Calculations on a C atom (in C9H24N3Ti; bonded to 3 H and N; one of 3 alike) of the adsorbed product of the step O-H* + Ti(NEtMe)4 → O-Ti(NEtMe)3* + HNEtMe on anatase TiO2(001) hydroxylated to 4.7 terminal OH groups/nm² (θ = 0.78 nm⁻²) with r²SCAN ΔSCF on r²SCAN+rVV10 geometries (remark: its lab check passed, but had no case like this; the real surface's full reconstruction is left out; the product may have lower forms) yield a C 1s core ionization energy (relative to the vacuum level of the surface with no adsorbate, calibrated using one experimental peak) of 290.43 eV.